r²SCAN predicts that Au7Sn2C (P-3) has a magnetization M of 0.00 μB/atom. r²SCAN predicts that Fe2 Ge3 Pd3 (P6$_3$/mcm) has a magnetization M of 0.00 μB/atom. r2SCAN+rVV10 predicts that NiN2O2F4 (Pnnm) (remark: the magnetic order is undecided) has a magnetization M of 0.22 μB/atom. HSE06 gives K4FeTe3 (P21/m) a magnetization M of 0.00 μB/atom. r²SCAN predicts that B3 silver bromide has a magnetization M of 0.00 μB/atom. r2SCAN+U predicts that Fe2 Mo1 O6 (Pm) has a magnetization M of 0.00 μB/atom. r²SCAN predicts that Ga1 La1 S5 Sr2 (P2$_1$/c) has a magnetization M of 0.00 μB/atom. r²SCAN gives cadmium orthosilicate (Cd$_2$SiO$_4$) (I4/mmm) a magnetization M of 0.00 μB/atom. r²SCAN gives Hf3TiN5 (P63/mmc) a magnetization M of 0.00 μB/atom. r²SCAN predicts that Fe1 Nb11 O12 (I4/mmm) has a magnetization M of 0.00 μB/atom. r2SCAN+rVV10 gives ordered AgTe$_{0.5}$S$_{1.5}$ (Cc) a magnetization M of 0.00 μB/atom. r2SCAN+U gives Cr2 Cs1 O6 Os1 (P6$_3$22) (remark: the magnetic order is undecided) a magnetization M of 0.00 μB/atom. r²SCAN predicts that Al1 Ni2 Sc1 (Pnma) has a magnetization M of 0.00 μB/atom. r²SCAN predicts that Al2 Ba2 Se5 (I$\bar{4}$2m) has a magnetization M of 0.00 μB/atom. r²SCAN gives As2 La1 Ru2 (I4/mmm) a magnetization M of 0.00 μB/atom. r2SCAN+U gives Ni3HfO5 (Pmn21) a magnetization M of 0.00 μB/atom. r²SCAN gives Ag2 Nb1 O6 Sb1 (C2/m) a magnetization M of 0.00 μB/atom. r2SCAN+rVV10 gives P4 Sn3 Zn3 (I$\bar{4}$m2) a magnetization M of 0.00 μB/atom. r²SCAN predicts that Ge1 O5 V2 (C2/c) has a magnetization M of 0.50 μB/atom. r²SCAN predicts that Ti2RuO6 (P-31m) has a magnetization M of 0.00 μB/atom. r2SCAN+U predicts that Hf2 O5 Ti1 (Cmcm) (remark: the magnetic order is undecided) has a magnetization M of 0.25 μB/atom. r²SCAN predicts that Al1 Co2 Zr1 (Fm$\bar{3}$m) has a magnetization M of 0.00 μB/atom. Experiment gives Al1 Co2 Zr1 (Fm-3m) a saturation moment per atom of 0.152 μB (at 4.2 or 5 K). HSE06 predicts that Cu1 La2 O6 Ti1 (I$\bar{4}$m2) has a magnetization M of 0.00 μB/atom. r2SCAN+rVV10 predicts that Rb2PaHfTe6 (Fm-3m) has a magnetization M of 0.00 μB/atom. r2SCAN+rVV10 predicts that O7 Sn2 W1 (Pmma) has a magnetization M of 0.00 μB/atom. r2SCAN+rVV10 gives Au2 Se1 Ta3 (P4/nmm) a magnetization M of 0.00 μB/atom. r2SCAN+U predicts that Tm4FeVO10 (P1) (remark: 4f moments left out) has a magnetization M of 0.00 μB/atom. r²SCAN predicts that Cr2ZnGe (Fm-3m) has a magnetization M of 0.00 μB/atom. r²SCAN predicts that SrCoP (I41md) has a magnetization M of 0.00 μB/atom. r2SCAN+U predicts that Cd2 Cu8 Fe4 O21 Sb2 Sc2 (P1) (remark: the magnetic order is undecided) has a magnetization M of 0.00 μB/atom. r²SCAN gives N4 Sc2 Zn3 (P6$_3$/mmc) a magnetization M of 0.00 μB/atom. r²SCAN gives Ir1 Ru1 Ti3 (I4mm) a magnetization M of 0.00 μB/atom.